With HSE06 (partly with r2SCAN force constants) + T-matrix and Boltzmann transport, we obtain for Ca on a lattice site (Ca_Ge) in diamond-cubic germanium in Fd3̄m, No. 227 (q = -2, Ca relaxed off-site to a vacancy–interstitial-like geometry, no electron–phonon scattering, defect density 1e20 cm⁻³) (remark: the same calculation in r2SCAN missed its lab check on dopants that give free carriers; from a small supercell, whose images affect the defect strongly) a phonon thermal conductivity at 300 K with the defect's mass mismatch but unchanged force constants of 62.5 W/mK and a lattice thermal conductivity at 300 K with defect scattering from force-constant changes only of 25.6 W/mK.

With HSE06 (partly with r2SCAN force constants) + T-matrix and Boltzmann transport, we obtain for Zn on a lattice site (Zn_Si) in c-silicon (-2 charge state, excluding phonon scattering by free carriers) (remark: the same calculation in r2SCAN missed its lab check on dopants that give free carriers) a lattice thermal conductivity κ_L (300 K, 1e17 defects/cm³) of 173 W/mK, a lattice thermal conductivity κ_L (300 K, 1e18 defects/cm³) of 169 W/mK, a k_L (300 K, defect conc. 1e19 cm⁻³) of 148 W/mK, a phononic thermal conductivity at 300 K with 1 × 10²⁰ defects per cubic centimeter of 92.5 W/mK and a κ_ph (T = 300 K, n_def = 1 × 10²¹ cm⁻³) of 38.8 W/mK.